Compound	Space group	System	Method	Result
Y4SiSbTe2	P2/m	neutral V_Te (site 1 of 2), 32 atoms per supercell	DFT-r2SCAN	DOS near E_F (about ±0.4 eV) 0.318 states/eV per atom
Mn3V6TiZr2	Immm	-	DFT-HSE06	DOS near E_F (about ±0.4 eV) 0.657 states/eV per atom; enthalpy of mixing ΔH_mix from the Immm end members TiV2Mn and ZrV2Mn 3.609 meV atom⁻¹